Simulation summary

We ran PBE+D3(BJ)+SOC on Ag7In3 [P3m1] (-1.5% biaxial strain in the (0001) plane) and found that its DOS near E$_{F}$ (about ±0.2 eV) is 0.324 states/eV per atom.
We ran DFT (LDA) on HfNbSe$_{6}$Zr [P3m1] (constrained to the HfZrNbS$_{6}$ lattice) and found that its DOS near E$_{F}$ (about ±0.2 eV) is 0.383 states/eV per atom.
We ran LAK on B$_{6}$La [Pm$\bar{3}$m] and found that its DOS near E$_{F}$ (about ±0.2 eV) is 0.126 states/eV per atom.
We ran DFT-PBEsol on Mn$_{2}$SnW [Fm$\bar{3}$m] (remark: doubtful) and found that its DOS near E$_{F}$ (about ±0.2 eV) is 0.334 states/eV per atom.
We ran r2SCAN+rVV10 on C$_{2}$VZr [C2/m] and found that its DOS near E$_{F}$ (about ±0.2 eV) is 0.434 states/eV per atom.
We ran LAK on Cu5NiSn2 [Pm] (+1.6% uniaxial strain along [001], other dimensions held) and found that its DOS near E$_{F}$ (about ±0.2 eV) is 0.334 states/eV per atom.
We ran DFT-PBEsol on AuAg2PdIn [R3m] (-3.6% biaxial strain in the (0001) plane, other dimensions held) and found that its DOS near E$_{F}$ (about ±0.2 eV) is 0.293 states/eV per atom, its E(ε) − E(0) is 40.15 meV atom⁻¹ and its ⟨σ$_{∥}$⟩ (tension positive) is -11.61 GPa.
When AlCNbTi [P$\bar{6}$m2] (-1% equibiaxial strain in (0001)) is calculated with DFT-PBE, the DOS near E$_{F}$ (about ±0.2 eV) is 0.332 states/eV per atom.
When FeNiV$_{6}$ [Pm$\bar{3}$] is calculated with DFT-r2SCAN (remark: doubtful: the average over energy may be far from the value at the Fermi level itself, and can even change the other way), the DOS near E$_{F}$ (about ±0.2 eV) is 0.748 states/eV per atom.
We ran WC on Na$_{3}$Sb [Pmm2] (under an applied pressure of 1 GPa) (remark: doubtful) and found that its DOS near E$_{F}$ (about ±0.2 eV) is 0.217 states/eV per atom and its average electron speed at the Fermi level is 6.865 10⁵ m/s.
We ran DFT-PBE on PdMnSb [F-43m] (on the lattice of NiMnSb) and found that its DOS near E$_{F}$ (about ±0.2 eV) is 0.195 states/eV per atom, its average electron speed at the Fermi level is 10.07 10⁵ m/s, its spin polarisation near the Fermi level is 97.94 % and its largest local magnetic moment (spin contribution) is 3.904 μB. As measured, unstrained PdMnSb (half-Heusler, F-43m) has an ordered moment of 3.95 μB (for Mn, spin moment only, XMCD sum rules).
When N$_{2}$TaZr [P$\bar{6}$m2] (constrained to the ZrMoN$_{2}$ lattice) is calculated with DFT-PBEsol, the DOS near E$_{F}$ (about ±0.2 eV) is 0.448 states/eV per atom and the average electron speed at the Fermi level is 6.219 10⁵ m/s.
We ran r2SCAN+rVV10 on Ge$_{4}$O$_{5}$ [I4/m] and found that its DOS near E$_{F}$ (about ±0.2 eV) is 0.206 states/eV per atom.
When MnFe4Pt2Ni3 [P4mm] is calculated with DFT-r2SCAN, the DOS near E$_{F}$ (about ±0.2 eV) is 0.690 states/eV per atom, the spin polarisation near the Fermi level is -56.90 % and the largest local magnetic moment (spin contribution) is 3.772 μB.
We ran PBE+D3(BJ) on In₂SSeTe [No. 160] (on the lattice of Sb2SSeTe) and found that its DOS near E$_{F}$ (about ±0.2 eV) is 0.247 states/eV per atom.
When AgInSSe [R3m] is calculated with DFT (LDA), the DOS near E$_{F}$ (about ±0.2 eV) is 0.283 states/eV per atom and the average electron speed at the Fermi level is 4.142 10⁵ m/s.
When Ta5NbSb2 [P-4m2] is calculated with LAK, the DOS near E$_{F}$ (about ±0.2 eV) is 0.334 states/eV per atom.
When GaMo$_{6}$Sb [Pm$\bar{3}$] is calculated with rev-vdW-DF2, the DOS near E$_{F}$ (about ±0.2 eV) is 0.515 states/eV per atom.
We ran SCAN on CoFe$_{2}$Ni$_{4}$Pt [Pmmm] and found that its DOS near E$_{F}$ (about ±0.2 eV) is 0.385 states/eV per atom, its spin polarisation near the Fermi level is -28.88 % and its largest local magnetic moment (spin contribution) is 3.157 μB.
When Ag2Cu2PF [P4mm] (at 5 GPa) is calculated with AM05, the DOS near E$_{F}$ (about ±0.2 eV) is 0.211 states/eV per atom.
We ran DFT (LDA) on CuNiRh$_{2}$ [Cm] (uniaxial strain ∥ [100]: +0.75%) and found that its DOS near E$_{F}$ (about ±0.2 eV) is 1.474 states/eV per atom, its average electron speed at the Fermi level is 2.060 10⁵ m/s, its E(ε) − E(0) is 0.424 meV atom⁻¹ and its uniaxial stress σ (positive in tension) is 1.437 GPa.
We ran PBEsol+SOC on hexagonal B$_{2}$Re [P6$_{3}$/mmc] (uniaxial ε_[1$\bar{1}$00] = +2%, ε$_{⊥}$ = 0) and found that its DOS near E$_{F}$ (about ±0.2 eV) is 0.219 states/eV per atom.
We ran DFT-PBEsol on D022 Al$_{3}$Ti (under an applied pressure of 6 GPa) and found that its DOS near E$_{F}$ (about ±0.2 eV) is 0.414 states/eV per atom, its average electron speed at the Fermi level is 4.733 10⁵ m/s, its isotropically averaged Drude plasma energy is 4.340 eV, its ab-plane unscreened plasma frequency is 4.459 eV, its free-carrier plasma energy in the c direction is 4.090 eV and its directionally averaged resistivity–mean free path product is 14.01 10⁻¹⁶ Ω m².
When GePd$_{2}$Si [Pmn2$_{1}$] (-2% equibiaxial strain in (100)) is calculated with vdW-DF-cx, the DOS near E$_{F}$ (about ±0.2 eV) is 0.225 states/eV per atom.